Computed values

HSE gives O6 Ru1 Sr2 Ti1 (P4/mmm) a net magnetic moment of 0.20 μB/atom.
HSE gives Cd1 Hg3 S3 Se1 (Amm2) a calculated band gap of 0.51 eV.
GGA-PBEsol predicts that CdHg4Se5 (I-4m2) has a volume of 28.9 Å³/atom.
r²SCAN predicts that Hf1 Nb1 O8 V1 Zr1 (I-4) (at 3 GPa) has a change in volume of -1.501 %.